Computed values

DFT-PBEsol run on RuSc₆Te₂ (P6̄2m, no. 189) (remark: doubtful: the cells may differ in a second way, such as a distortion that only some of them made, so their differences needn't come from the stated change) finished: DOS within ~0.2 eV of EF = 1.031 states/eV per atom
DFT-r2SCAN run on Ga₄CdP₄Se (R3m, no. 160), constrained to the CdIn₄P₄Se lattice finished: computed bandgap energy = 0.35 eV
DFT-HSE06 run on USi3 (Pm-3m), +1% biaxial strain in the (001) plane finished: DOS within ~0.2 eV of EF = 0.535 states/eV per atom, mean Fermi velocity ⟨vF⟩ = 4.969 10⁵ m/s, strain energy per atom = 1.564 meV/atom, average in-plane stress (tensile positive) = 1.996 GPa
PET-OMat-S (machine-learned potential) run on CdCaPH (P6₃mc, no. 186) finished: mean atomic volume = 19.3 Å^3/atom
DFT-PBEsol run on TiWSi₂ (Pmn2₁, no. 31) finished: computed bandgap energy = 0.00 eV
r²SCAN+SOC run on Fe3GaCd2 (P4/mmm) finished: magnetic moment = 1.32 μ_B/atom
PET-OMAD-S (machine-learned potential) run on In₃BN₂P₂ (P3m1, no. 156), -2.4% biaxial strain parallel to (0001) finished: mean atomic volume = 16.2 Å^3/atom
DFT-PBEsol run on PbSi₄O₉ (P6̄c2, no. 188) finished: hole conductivity effective mass (directional harmonic mean) = 2.993 m₀, polycrystalline shear modulus in the Voigt-Reuss-Hill approximation = 53.26 GPa, E_Hill = 142.2 GPa, elastic tensor component C11 = 220.7 GPa, elastic tensor component C12 = 79.58 GPa
DFT (LDA) run on CsPF₄ (C2, no. 5) finished: mean atomic volume = 18.1 Å^3/atom
DFT-r2SCAN run on Lu₄CO₃ (Cmmm, no. 65) finished: distance from O to its farthest first-shell neighbor = 2.414 Å
HISS run on η-AuSn4 (Ccce) finished: DOS within ~0.2 eV of EF = 0.363 states/eV per atom
RPA@r²SCAN run on CH3Cl (Cmc21) finished: formation energy per atom = -0.28 eV/atom